Formula & Symmetry & Case & Method & Remark & Surface formation energy [J m-2] \\
\hline
calcium copper silicide Ca₃Cu₄Si₂ & C2/m & (010) surface plane, 8.0 Å slab & PBEsol & - & 1.18 \\
(101̄0)-oriented intermetallic Sc₃PtGa₂Al₃ surface & P6̄2m & 5.8 Å slab & r²SCAN & - & 1.79 \\
CsUAuSe3 & Cmcm & (110) surface, 8.0 Å film & r²SCAN+SOC & doubtful: it includes the strain energy of another functional's geometry & 0.43 \\
thallium indium iodide TlIn₄I₅ & Immm & (100) surface plane, 7.2 Å slab & WC & doubtful: it includes the strain energy of another functional's geometry & 0.23 \\
tantalum iron boride TaFeB & P6̄2m & (101̄0) surface plane, 5.1 Å slab & PET-OMat-S (machine-learned potential) & - & 3.54 \\
(110)-oriented Ag₂ZnGeS₄ surface & Pmn2₁ & 10.2 Å slab & HSE03 & doubtful: it includes the strain energy of another functional's geometry & 0.19 \\
(110)-oriented intermetallic RuCo₄Ni₃ surface & Pmm2 & 8.1 Å slab & PBEsol & - & 2.50 \\
SrMgZnGa2 & I-4m2 & (100) surface, 4.4 Å film & r²SCAN+D3(BJ)-ATM & - & 0.97 \\